Compound  Space group  Functional  Total magnetic moment per atom [μ_B/atom]
MnCa<sub>2</sub>P<sub>2</sub>  Cm  DFT (PBE)  0.20
Ni<sub>5</sub>Mn<sub>2</sub>Li<sub>5</sub>O<sub>12</sub>  C2  r2SCAN meta-GGA  0.62